Calculated properties

At the LDA level, tetragonal Hf₂CN [P4/mmm] shows an electronic DOS in a window of about ±0.4 eV centered on the Fermi energy of 0.218 states/eV per atom. According to PBEsol, Ga substituting for Si (12-fold site) in C49 TiSi2 [Cmcm] (5% Ga) has an electronic DOS in a window of about ±0.4 eV centered on the Fermi energy of 0.276 states/eV per atom. According to r2SCAN, ZrTi4N5 [C2/m] has an electronic DOS in a window of about ±0.4 eV centered on the Fermi energy of 0.407 states/eV per atom. According to optB88-vdW, Pd substituting for Ag in Ag [Fm-3m] (12.5% Pd) (remark: doubtful) has an electronic DOS in a window of about ±0.4 eV centered on the Fermi energy of 0.267 states/eV per atom.